Calculated properties

Task: estimate the r²SCAN result for an H atom (neighbours Ga at 1.62 Å (which has 4 O), Zn at 1.93 Å (4 O); nearest O at 2.43 and 2.44 Å) at an O vacancy holding two H (charge 0; as two H on metals; the missing O was bonded to 2 Ga and 2 Zn; nearest metals Ga at 2.2 Å, Ga at 2.4 Å, Zn at 2.5 Å, Zn at 2.6 Å and Ga at 3.6 Å) in a-GaZnO (Ga:Zn = 2:1) (remark: such values missed their lab check, which had only other elements; a learned potential made the glass).
Answer: quadrupole coupling C_Q of ²H 0.067 MHz and field-gradient asymmetry η 0.23